First-principles data

Li9SbAs2 [Immm] / r2SCAN / low-frequency dielectric constant 23
tetragonal HfZr2SnO8 [P-42m] / PBEsol / low-frequency dielectric constant 35